Simulation summary

When UO<sub>3</sub> (uranyl oxide) [P2<sub>1</sub>2<sub>1</sub>2<sub>1</sub>] is calculated with HISS, the computed maximum gap around the Fermi energy is 4.604 eV and the computed HOMO-LUMO energy gap ΔE<sub>HL</sub> is 4.604 eV. Experimentally, UO3 (phase not stated) has a band gap of 2.3 eV.
We ran HSE06 hybrid DFT on Mg2SnSiN4 [I-42m] and found that its computed maximum gap around the Fermi energy is 2.718 eV and its computed HOMO-LUMO energy gap ΔE<sub>HL</sub> is 2.718 eV.
We ran DFT (PBEsol) on aluminum at the silicon position (next to 4 Si) in GeSi<sub>2</sub> [Pmna] (substituted fraction x = 1/16) (remark: doubtful) and found that its computed maximum gap around the Fermi energy is 0.346 eV and its computed HOMO-LUMO energy gap ΔE<sub>HL</sub> is 0.000 eV.
We ran PBE0 on neutral antisite aluminum on the yttrium sublattice in Al<sub>3</sub>Sc<sub>2</sub>YN<sub>6</sub> [P-3m1] (48 atoms per supercell) and found that its computed maximum gap around the Fermi energy is 1.987 eV and its computed HOMO-LUMO energy gap ΔE<sub>HL</sub> is 1.987 eV.